Simulation summary

With r²SCAN-D4//ωB97X-D3(BJ) (ωB97X-V for some structures), we obtain for the gas-phase oxidative addition Ru(PhEt) + H2O → RuH(PhEt)(OH) (PhEt: ethylbenzene) (remark: the same calculation in ωB97M-V missed its lab check on activation energies) an activation enthalpy at 298 K (from separated reactants, triplet path) of -4.4 kJ/mol. With r²SCAN-D4//PBE0-D3(BJ), we obtain for the gas-phase reaction BCl2(NHiPr) → BHCl2 + HN=CMe2 (remark: not checked against measurements; the saddle lies below the separated products) an activation enthalpy at 298 K (one step) of 208.8 kJ/mol. Calculations on the gas-phase reaction SiCl3OH → SiCl2O + HCl with optB88-vdW//ωB97M-V (remark: the same calculation in ωB97M-V missed its lab check on main-group barriers; the saddle lies below the separated products) yield an activation enthalpy at 298 K (one step) of 220.7 kJ/mol. With PBE0-D3(BJ), we obtain for the gas-phase reaction ZrCp(NMe2)3 + NH3 → ZrCp(NH2)(NMe2)2 + HNMe2 (remark: not checked against measurements; the barrier from the reactants' complex may be much higher) an activation enthalpy at 298 K (one step, from separated reactants) of 19.0 kJ/mol and an activation entropy at 298 K and 1 bar (one step, from separated reactants) of -175 J/(mol K).